Simulation summary

r2SCAN run on Al3IrLa(1 0 0) slab [I4mm], 6.4 Å film finished: surface energy = 1.40 J/m^2
PET-OMAD-S (machine-learned potential) run on CSb2Ti4(0 0 1) slab [I4/mmm], 14.0 Å film finished: surface energy = 0.54 J/m^2
WC run on MgS2Sc(11-20) slab [R-3m], 7.2 Å film (remark: doubtful: it includes the strain energy of another functional's geometry) finished: surface energy = 1.15 J/m^2
r2SCAN run on CoNi2Te2(0 1 0) slab [Ibam], 15.5 Å film finished: surface energy = 0.38 J/m^2